Ga substituting for Au in delta-AuSn (P63/mmc) (12.5% Ga) was studied in HSE06, where its density of electronic states g(E) within roughly 0.4 eV on either side of the Fermi level equals 0.337 states/eV per atom.